HSE06 predicts that ZnBeSe2 [P-4m2] has a calculated band gap of 3.55 eV. r2SCAN gives the (110) face of orthorhombic samarium gallium sulfide (Sm3GaS6) [Cmc21] a surface energy of 0.62 J/m2. HSE06 with spin-orbit coupling where it matters, averaged at 300 K, over all directions predicts that monoclinic thallium copper hafnium selenide (Tl2Cu2Hf3Se8) [C2/m] has a mean hole mass in HSE06 of 0.46 mₑ. HSE06+D3 predicts that monoclinic Sb3AsTe6 [P21/m] has a formation energy of -0.03 eV/atom. r2SCAN+rVV10 gives monoclinic PbCu2HgTeSe3 [Cm] a net magnetic moment of 0.00 μB/atom. r2SCAN gives hexagonal intermetallic LaPd6Sn4 [P-6m2] a net magnetic moment of 0.00 μB/atom. r2SCAN gives monoclinic Sc10NS13 [Pm] (no spin) a density of 3.25 g/cm³, a cohesive energy of 5.60 eV/atom and a states at Fermi level of 0.116 per eV per atom. a hydrogen-like model (on r2SCAN's band mass) gives Li in an interstitial position (Li_i) in cubic CoSbS [P213] (remark: a hydrogen-like estimate) a defect's donor level, below the conduction-band bottom of 0.06 eV and a defect's deepest level, from the nearer band edge of 0.06 eV. r2SCAN gives tetragonal intermetallic TiCoPt [I4mm] a net magnetic moment of 0.44 μB/atom. the study of a defect (r2SCAN+rVV10, along one configuration coordinate) predicts that N on O's site in Sr2Al2O5 [Ima2] has a defect's Huang-Rhys factor of 20.4 and a room-temperature width of the acceptor's emission band of 0.73 eV. r2SCAN predicts that cubic intermetallic LiPdCdIn [F-43m] has a formation energy of -0.49 eV/atom. r2SCAN gives orthorhombic nickel palladium silicide (NiPdSi2) [Pmn21] a bulk modulus of 170 GPa. r2SCAN+D4 predicts that monoclinic Al2Te4O11 [P21/c] has a formation energy of -1.77 eV/atom. r2SCAN+rVV10 gives the (011) surface of Cu2ZnSnTeSe3 [P1] a surface energy of 0.53 J/m2. r2SCAN+U+rVV10 predicts that Cu7V6O19 [P-1] has a density of 5.17 g/cm³ and an energy above competing phases of 1 meV/atom. r2SCAN predicts that the (110) face of orthorhombic indium fluoride (InF3) [Cmcm] has a surface energy of 0.39 J/m2.